Calculations on PaOs3B (space group P63/mmc) with r2SCAN meta-GGA yield a critical tensile strain ε$_{c}$ at peak stress of 16 % and an ideal tensile strength along ⟨100⟩ of 19.4 GPa.